Simulation summary

When rhombohedral Ga1 In3 P2 Sb2 in R3m (under biaxial strain of +3.6% in the (0001) plane) is calculated with r2SCAN (remark: without LO-TO splitting), the ω_max(Γ) is 333 1/cm.

When triclinic Ca2 O3 S3 Sc1 W1 in P1 is calculated with PBEsol (remark: without LO-TO splitting), the ω_max(Γ) is 761 1/cm.

When trigonal Hg7 Mg1 S1 Se7 in P3m1 is calculated with r2SCAN (remark: without LO-TO splitting), the ω_max(Γ) is 289 1/cm.

When MgLuAlO4 in Imma (-1% uniaxial strain along [010]) is calculated with PBEsol (remark: without LO-TO splitting), the ω_max(Γ) is 658 1/cm.

When Y4RuCo in I422 is calculated with HSE03 (remark: without LO-TO splitting), the ω_max(Γ) is 185 1/cm.

When monoclinic Ge1 Se4 Sn3 in Pm is calculated with rVV10 (remark: without LO-TO splitting), the ω_max(Γ) is 191 1/cm.

When orthorhombic As3 C2 Cu1 in Cmcm is calculated with rVV10 (remark: without LO-TO splitting), the ω_max(Γ) is 900 1/cm.

We ran MACE-MPA-0 (machine-learned potential) on Sc2GaP in Cmcm (+1% biaxial strain in the (001) plane) (remark: without LO-TO splitting) and found that its ω_max(Γ) is 343 1/cm.

When tetragonal Al2 In1 N4 Sc1 in P-4m2 is calculated with PET-OMat-S (machine-learned potential) (remark: without LO-TO splitting), the ω_max(Γ) is 712 1/cm.

We ran PET-OMAD-S (machine-learned potential) on trigonal N5 Nb2 Ti1 V2 in P3m1 (remark: without LO-TO splitting) and found that its ω_max(Γ) is 645 1/cm.

We ran r2SCAN+D3(BJ) on trigonal S3 Se3 Sn2 Zr1 in P3m1 (+1.5% [11-20] uniaxial strain) (remark: without LO-TO splitting) and found that its ω_max(Γ) is 329 1/cm.

When SiHF3 in Cmc21 is calculated with r2SCAN+D3(BJ) (remark: without LO-TO splitting), the ω_max(Γ) is 2398 1/cm.